First-principles data

crystal  theory  remark  0 K bond dissociation energy [eV]
gas-phase dissociation BMe2(OiPr) → BMe(OiPr) + CH3  CCSD(T)//ωB97X-D3(BJ)  not checked against measurements  4.33